First-principles data

- ordered PdSbTe0.25Se0.75 [No. 146]: DFT-PBEsol volume 21.6 Å³ per atom
- ordered Ta0.25Nb0.75Bi [No. 5]: DFT-PBE density 11.60 g/cm³, mean distance to the nearest neighbour 2.883 Å, lattice constant a 5.435 Å, lattice constant b 12.56 Å, lattice constant c 5.436 Å, β of the conventional cell 90.28 °
- ordered AlP0.5As0.5 (11-20) surface [No. 156], 6.0 Å slab: HSEsol electron affinity 4.31 eV
- cubic SrCl2: hybrid DFT (HSE06) theoretical band gap 6.61 eV [experimental value: band gap 7.5 eV]
- WAlBi [No. 107]: DFT-PBE energy of formation 0.48 eV per atom
- Na5H7Se4O18 [P-1], S substituting for Se (site 1 of 2), 1 in 4: DFT-PBE theoretical widest gap near the Fermi level 3.599 eV, theoretical gap between filled and empty levels 3.599 eV
- hexagonal WSi2 [No. 181]: hybrid DFT (HSE06) theoretical smallest direct gap 1.175 eV
- Ga2Al2As3Sb [Pmm2]: GFN1-xTB (tight binding) volume 23.8 Å³ per atom
- MgHgSeTe [P3m1], (11-20) surface, 4.4 Å film: HSEsol ionization potential 6.41 eV
- Ge3H, two-dimensional structure, outermost H replaced by Br: hybrid DFT (HSE06) theoretical band gap 0.96 eV
- PtPdSi2 (010) surface [No. 11], 5.4 Å slab: DFT-PBE density of states within about 0.2 eV of the Fermi level 0.409 states/eV per atom
- ordered Mg0.5Zn0.5Se (11-20) surface [No. 160], 6.1 Å slab: PET-OMat-S (machine-learned potential) surface energy 0.39 J/m²
- KCu3O2 [No. 166], Cu_i^{0} center, 24-atom supercell, referenced to the pure elements: PBE+D4 (remark: doubtful: it includes the strain energy of another functional's geometry) defect formation energy 1.44 eV
- WC-type NbN [No. 187], Cl_N center, 1 out of 18: LAK density of states within about 0.4 eV of the Fermi level 0.120 states/eV per atom
- CoSbS (001) surface [No. 198], 8.8 Å slab: DFT-PBE surface energy 0.81 J/m²
- CaBe2Ge2 [P4/nmm], Zr substituting for Ca, 1 in 8: DFT-PBEsol (remark: doubtful: it includes the strain energy of another functional's geometry) substitution energy 1.04 eV
- ordered Hf0.25Zr0.75O2 [No. 111], Nb_Zr center (site 1 of 2), 1 out of 6: DFT-PBE (remark: doubtful) largest spin moment on one atom 0.458 μB
- BiSb3Se2Te4 [No. 8], two-dimensional structure, layer number N = 1: PBE+D3(BJ) ionization potential 5.01 eV
- thortveitite (Sc2Si2O7), (110) surface, 10.2 Å slab: DFT-PBEsol ionization potential 7.26 eV
- C15 HfV2 [Fd-3m], Ta substituting for V, 1 in 16: MACE-MPA-0 (machine-learned potential) substitution energy -0.25 eV
- ordered W0.75Mo0.25STe [No. 6], Br_S center (site 2 of 4), 1 out of 8: PET-OMat-S (machine-learned potential) (remark: doubtful: it includes the strain energy of another functional's geometry) substitution energy 0.77 eV
- KGa3 [No. 225]: MACE-MPA-0 (machine-learned potential) elastic constant C11 46.01 GPa, elastic constant C12 21.03 GPa, elastic constant C44 -10.65 GPa, highest zone-centre vibration of the computed cell 188.1 cm⁻¹
- HfTaNbC3 [Imm2]: PET-MAD-S 1.6 (machine-learned potential) bulk modulus 257 GPa
- Li2Na5AgO4 [No. 12]: MACE-MPA-0 (machine-learned potential) volume 14.9 Å³ per atom